Cr₄WNb₅ (P4/mmm) by DFT-PBEsol → bulk modulus B0 226 GPa
Pt2Pd3Cu (P4/mmm) by EAM (force field) → bulk modulus B0 200 GPa
Ir₂VTa (I4mm) by SevenNet-l3i5 (machine-learned potential) → bulk modulus B0 269 GPa
Al₂GaNi₄Y (R-3m) by DFT-PBEsol → bulk modulus B0 128 GPa
VS₂ (vanadium disulfide) (Pa-3) by DFT (LDA) (remark: doubtful: this method may have relaxed the cell to another structure than the given one) → bulk modulus B0 136 GPa
TiV5W2 (I4/mmm) by DFT-PBEsol → bulk modulus B0 214 GPa
ZnNi₂Ti (P4/mmm) by DFT (LDA) → bulk modulus B0 201 GPa
AlAuSc₂ (P4/mmm) by PET-MAD-S 1.6 (machine-learned potential) → bulk modulus B0 87 GPa
Kr (krypton) (P6₃/mmc) by vdW-DF3-opt1 → bulk modulus B0 5 GPa [expt.: Kr (fcc, Fm-3m): bulk modulus = 3.5 GPa (0 K, adiabatic)]
Ti3NbRu3Co (P4mm) by MACE-MPA-0 (machine-learned potential) → bulk modulus B0 212 GPa
InGa6Sb3As4 (R3m) by SevenNet-l3i5 (machine-learned potential) → bulk modulus B0 46 GPa
Al₃Ni₂ (P-3m1), fixed Rh₂Al₃ cell by PET-OMat-S (machine-learned potential) → bulk modulus B0 73 GPa